Calculated properties

Compound	Case	Theory	Remark	Result
Cd-doped wurtzite ZnO with Cd on 25% of cation sites	(0001)-oriented film at 0% biaxial strain, single Zn36Cd12O48 special quasirandom structure	r2SCAN+rVV10	-	volume per cation 25.30 Å3; lattice parameter ratio c/a 1.598; mean u parameter 0.3824; mean of the two in-plane normal stresses (positive in tension) 0.0 GPa
surface reaction O2(a) → 2 O(a) on ruthenium (10-15) precovered with 1.2 dmpd per square nanometre	1.69 nm² cell, dmpd: 2,4-dimethylpentadienyl	RPBE//rev-vdW-DF2	any barrier to entering the layer is left out	transition-state energy relative to the gas-phase reactant -2.30 eV
hydroxylated monoclinic HfO2 (001) facet with 7.6 μ-OH groups per nm²	F atom (in ClF2; bonded to Cl, and to Hf of the surface) of reacted ClF3 (split into ClF2 (on Hf and O) and F (on Hf)), surface concentration Γ = 0.95 nm⁻²	r2SCAN on r2SCAN+rVV10 geometries	other products may be lower	Q_Bader of F (ground state) -0.61 e; Bader charge on F in the core-hole state, including the charge of the hole 0.01 e; number of electrons gained by the adsorbate on core-hole formation from Bader analysis, which overestimates the charge transfer 0.27
β-Si3N4(0001) with 6.0 NH2 and 6.0 NH per nm²	band of the Si-N stretch of NH2 bonded to Si (3 modes per cell) at the reacting site before the step N-H* + Ru(EtCp)(dmpd) → N-Ru(EtCp)* + Hdmpd (dmpd = 2,4-dimethylpentadienyl), 1.5 nm² cell	r2SCAN+rVV10	not checked against measurements	IR intensity per cell from the dynamic dipole normal to the surface 69 km/mol